{"compound": "amorphous Nb3Al", "system": "melt-quenched", "method": "DFT (PBEsol)", "remark": "not fully relaxed; a learned potential made the glass", "shortest d(Al–Al) [Å]": 2.52, "shortest d(Al–Nb) [Å]": 2.55, "shortest d(Nb–Nb) [Å]": 2.44}